According to DFT-LDA, trigonal Y2AsTe2S in P-3m1, #164 has a DOS near EF (about ±0.2 eV) of 0.868 states/eV per atom. According to DFT (PBEsol), hexagonal HfNbC2 in P-6m2, #187 (cell parameters taken from TaNbC2) has a DOS near EF (about ±0.2 eV) of 0.658 states/eV per atom and a mean Fermi speed of 3.259 10⁵ m/s. According to PW91, tetragonal Sr2PbSnO6 in P4/mmm, #123 (remark: doubtful) has a DOS near EF (about ±0.2 eV) of 0.080 states/eV per atom. According to DFT (PBEsol), orthorhombic Ta3NbC4 in Cmmm, #65 (biaxially strained by +3% in the (001) plane) has a DOS near EF (about ±0.2 eV) of 0.343 states/eV per atom, a strain energy per atom of 38.25 meV atom⁻¹ and an average of the two in-plane principal stresses (tension taken as positive) of 18.28 GPa. At the DFT-LDA level, hexagonal VGaP in P-62m, #189 shows a DOS near EF (about ±0.2 eV) of 0.734 states/eV per atom. At the rSCAN level, RuIr5 in C2/m shows a DOS near EF (about ±0.2 eV) of 0.834 states/eV per atom. At the DFT-LDA level, hexagonal Hf2CrN3 in P-6m2, #187 (4 GPa) shows a DOS near EF (about ±0.2 eV) of 0.458 states/eV per atom. At the DFT (PBEsol) level, trigonal Hf3CN2 in P-3m1, #164 (biaxially strained by -1.6% in the (0001) plane) shows a DOS near EF (about ±0.2 eV) of 0.266 states/eV per atom. At the DFT (PBE) level, orthorhombic ZrWC2 in Pmm2, #25 shows a DOS near EF (about ±0.2 eV) of 0.778 states/eV per atom, a mean Fermi speed of 2.890 10⁵ m/s, a G_VRH of 94.25 GPa, a Hill-averaged Young's modulus of 251.9 GPa, a ν (Hill average) of 0.336 and a longitudinal sound velocity vl (polycrystalline) of 6.064 km s⁻¹. At the PBE+rVV10L level, orthorhombic TaWO5 in Amm2, #38 shows a DOS near EF (about ±0.2 eV) of 0.454 states/eV per atom. According to DFT (PBEsol), rhombohedral CuGaO2 in R3m, #160 has a DOS near EF (about ±0.2 eV) of 0.356 states/eV per atom. At the PBEsol+SOC level, tetragonal ThRu2Ge2 in I4/mmm, #139 shows a DOS near EF (about ±0.2 eV) of 0.496 states/eV per atom. According to r2SCAN meta-GGA, hexagonal Nb2W3C2N3 in P-6m2, #187 (under biaxial strain of +2% in the (0001) plane, other dimensions fixed) has a DOS near EF (about ±0.2 eV) of 0.237 states/eV per atom and an average of the two in-plane principal stresses (tension taken as positive) of 15.93 GPa. According to r²SCAN+rVV10, hexagonal ZrReS4 in P-6m2, #187 has a DOS near EF (about ±0.2 eV) of 0.545 states/eV per atom, a spin polarisation in the vicinity of the Fermi level of 1.99 % and a maximum local spin moment of 0.144 μB. At the optB86b-vdW level, monoclinic TaPtS4 in P2/m, #10 shows a DOS near EF (about ±0.2 eV) of 0.553 states/eV per atom. At the TPSS level, W3Mo2 in Fmmm (-3.6% biaxial strain in the (100) plane, other dimensions held) shows a DOS near EF (about ±0.2 eV) of 0.490 states/eV per atom. At the DFT (PBEsol) level, trigonal TiTaNbN3 in P3m1, #156 shows a DOS near EF (about ±0.2 eV) of 0.415 states/eV per atom. At the r2SCAN meta-GGA level, rhombohedral HfTaCN in R3m, #160 (cell parameters taken from HfZrCN) shows a DOS near EF (about ±0.2 eV) of 0.315 states/eV per atom and a mean Fermi speed of 7.085 10⁵ m/s. According to PW91, tetragonal YNi2B2C in I4/mmm, #139 has a DOS near EF (about ±0.2 eV) of 0.494 states/eV per atom. At the DFT (PBE) level, cubic MnPtGa in F-43m, #216 (remark: not the ground state) shows a DOS near EF (about ±0.2 eV) of 1.030 states/eV per atom, a mean Fermi speed of 3.085 10⁵ m/s, a spin polarisation in the vicinity of the Fermi level of -56.22 % and a maximum local spin moment of 3.526 μB. At the BLYP level, a sheet of Fe2STe (+1.2% uniaxial strain in its plane, at right angles to a shortest lattice vector) shows a DOS near EF (about ±0.2 eV) of 0.706 states/eV per atom. At the DFT (PBE) level, Ni3Zn3GaSb in Amm2 (at 12 GPa) shows a DOS near EF (about ±0.2 eV) of 0.368 states/eV per atom. At the r2SCAN meta-GGA level, monoclinic Nb2Se3 in P21/m, #11 (ε_[100] = -1.2%, uniaxial) shows a DOS near EF (about ±0.2 eV) of 0.470 states/eV per atom. At the LDA (VWN) level, rhombohedral RuNbN2 in R-3m, #166 shows a DOS near EF (about ±0.2 eV) of 0.411 states/eV per atom and a mean Fermi speed of 5.728 10⁵ m/s. According to PW91, tetragonal MoSiC2 in P-4m2, #115 has a DOS near EF (about ±0.2 eV) of 0.688 states/eV per atom and a mean Fermi speed of 3.818 10⁵ m/s. At the DFT-LDA level, orthorhombic Pd3Cu in Cmmm, #65 (cell parameters taken from Ni3Cu) shows a DOS near EF (about ±0.2 eV) of 0.748 states/eV per atom. At the DFT (PBEsol) level, tetragonal RuPdGe in P4/nmm, #129 shows a DOS near EF (about ±0.2 eV) of 1.269 states/eV per atom. According to WC, Ni4SiGe3 in Pm has a DOS near EF (about ±0.2 eV) of 0.285 states/eV per atom. According to r2SCAN meta-GGA, cubic PbGe in F-43m, #216 has a DOS near EF (about ±0.2 eV) of 0.136 states/eV per atom. According to DFT (PBE), trigonal MnNiAs2 in P-3m1, #164 (biaxially strained by -2.4% in the (0001) plane) (remark: not the ground state) has a DOS near EF (about ±0.2 eV) of 0.537 states/eV per atom, a mean Fermi speed of 4.856 10⁵ m/s, a spin polarisation in the vicinity of the Fermi level of -24.13 %, a maximum local spin moment of 2.418 μB and an average of the two in-plane principal stresses (tension taken as positive) of -3.393 GPa. At the DFT-LDA level, hexagonal Ge2SiC in P-6m2, #187 (remark: doubtful) shows a DOS near EF (about ±0.2 eV) of 0.184 states/eV per atom. According to r2SCAN meta-GGA, rhombohedral CdCrSe2 in R3m, #160 has a DOS near EF (about ±0.2 eV) of 0.497 states/eV per atom, a mean Fermi speed of 3.155 10⁵ m/s, a spin polarisation in the vicinity of the Fermi level of 100 % and a maximum local spin moment of 3.735 μB.